First-principles data

Mg3Mn3Se4Te2 (space group P3m1), +1% biaxial strain in the (0001) plane by v2-sregTM (remark: not the ground state) -> maximum local spin moment 4.420 Bohr magnetons